Formula  Method  Remark  Electron injection barrier [eV]  Hole injection barrier [eV]
AlB2-type ThNi2(10-11) deposited on cubic MgS(100)  r2SCAN+rVV10 with HSE06 band edges  this method failed a lab check: a barrier's change between two metals on one substrate  1.05  2.78
cubic HfN(100) deposited on hexagonal MoS2(0001), fit 2  r2SCAN+rVV10 with HSE06 band edges  this method failed a lab check: a barrier's change between two metals on one substrate  0.488  0.958
orthorhombic YGe(001) deposited on orthorhombic SrCO3(100)  r2SCAN+rVV10 with HSE06 band edges  this method failed a lab check: a barrier's change between two metals on one substrate  1.22  5.18
Co2Si on top of Ga2AsP(110)  r2SCAN with HSE06 band edges  this method failed a lab check: a barrier's change between two contacts on one III–V crystal; this method failed a lab check: a barrier's change between two nitrides or other such compounds on Si or Ge  0.865  0.943
fcc Au(111) deposited on rhombohedral Ba2BiSbO6(10-11)  r2SCAN+rVV10 with HSE06 band edges  this method failed a lab check: a barrier's change between two metals on one substrate  2.18  0.524
rhombohedral Ti8C5(01-12) deposited on PuBr3-type DyCl3(001)  r2SCAN+rVV10 with HSE06 band edges  this method failed a lab check: a barrier's change between two metals on one substrate; 4f levels left out  0.595  4.19
P4/nmm TaMoN(001) on P63mc CdS(11-20)  r2SCAN+rVV10 with HSE06 band edges  this method failed a lab check: a barrier's change between two metals on one substrate  0.285  1.91
fcc Al(110) deposited on columbite CaNb2O6(100)  r2SCAN+rVV10 with HSE06 band edges  this method failed a lab check: a barrier's change between two metals on one substrate  3.50  1.79
cubic TiRu(111) deposited on monoclinic AlGa3N4(010) [wurtzite (11-20)]  r2SCAN+rVV10 with HSE06 band edges  this method failed a lab check: a barrier's change between two metals on one substrate  1.40  2.33
Pm-3m TiRu(110) on Pmn21 Cu2MgSiSe4(010)  r2SCAN+rVV10 with HSE06 band edges  this method failed a lab check: a barrier's change between two metals on one substrate  1.24  0.873
fcc Pt(100) deposited on monoclinic AlNbO4(001)  r2SCAN+rVV10 with HSE06 band edges  this method failed a lab check: a barrier's change between two metals on one substrate  1.12  3.99
Sb(01-12)/MoSSe monolayer (S side down) junction  r2SCAN+rVV10 with HSE06 band edges  this method failed a lab check: a barrier's change between two contacts, against spectra  0.245  1.70